DFT results

| compound | space group | functional | result |
|---|---|---|---|
| C4H12CuN2O6 | C2/c | r²SCAN+rVV10 | spacing between the uppermost valence band and the next one of like spin 0.00 eV |
| LiPdInF6 | P4_2nm | DFT-r2SCAN | spacing between the uppermost valence band and the next one of like spin 0.00 eV |
| AcMo3(BO3)4 | R32 | r²SCAN+U | spacing between the uppermost valence band and the next one of like spin 0.00 eV |
| SrMn(AsO4)2 | C2/m | r²SCAN+U | spacing between the uppermost valence band and the next one of like spin 0.05 eV |
| Ba2CuMgMo2F14 | C2/c | r²SCAN+U | spacing between the uppermost valence band and the next one of like spin 0.00 eV; separation of the valence-band edges of the two spin channels 1.33 eV |
| Cs2ZnPdF6 | Fm-3m | DFT-r2SCAN | spacing between the uppermost valence band and the next one of like spin 0.47 eV |
| LaGdCu2O2Te2 | P4mm | DFT-r2SCAN | spacing between the uppermost valence band and the next one of like spin 0.00 eV |
| K3CmO3 | Imma | DFT-r2SCAN | spacing between the uppermost valence band and the next one of like spin 0.05 eV |
| CoFeO(PO4) | Pnma | r²SCAN+U | spacing between the uppermost valence band and the next one of like spin 0.00 eV |
| Ba2MgNpS5 | Cmc2_1 | r²SCAN+rVV10 | spacing between the uppermost valence band and the next one of like spin 0.00 eV |
| Ga2CrSbO8 | Cmmm | r²SCAN+U | spacing between the uppermost valence band and the next one of like spin 0.20 eV |
| Ac2MnSnO6 | C2/m | r²SCAN+U | spacing between the uppermost valence band and the next one of like spin 0.33 eV |
| BaCa4Co2N4 | P4/ncc | DFT-r2SCAN | spacing between the uppermost valence band and the next one of like spin 0.00 eV |
| TlCuPu2S4 | Cmcm | DFT-r2SCAN | spacing between the uppermost valence band and the next one of like spin 0.00 eV |
| La3MnGaS7 | P6_3 | DFT-r2SCAN | spacing between the uppermost valence band and the next one of like spin 0.00 eV |
| K2U3WO12 | P-1 | r²SCAN+U | spacing between the uppermost valence band and the next one of like spin 0.89 eV; separation of the valence-band edges of the two spin channels 0.04 eV |
| Fr3MnH5 | I4/mcm | r²SCAN+rVV10 | spacing between the uppermost valence band and the next one of like spin 0.31 eV |
| AgCd2PuO6 | R3 | DFT-r2SCAN | spacing between the uppermost valence band and the next one of like spin 0.08 eV |
| Li2CuRuF8 | Cmmm | DFT-r2SCAN | spacing between the uppermost valence band and the next one of like spin 0.06 eV |
| Ra2LuAmO6 | Fm-3m | DFT-r2SCAN | spacing between the uppermost valence band and the next one of like spin 0.06 eV |
| Co2ZrGe4O12 | P4/nbm | r²SCAN+U | spacing between the uppermost valence band and the next one of like spin 0.08 eV |
| Li4ZnNpO6 | C2 | DFT-r2SCAN | spacing between the uppermost valence band and the next one of like spin 0.47 eV; separation of the valence-band edges of the two spin channels 0.41 eV |
| KMgMnCl5 | C2/c | r²SCAN+U+rVV10 | spacing between the uppermost valence band and the next one of like spin 0.00 eV |
| NaLiTcBr6 | P-31c | r²SCAN+rVV10 | spacing between the uppermost valence band and the next one of like spin 0.00 eV |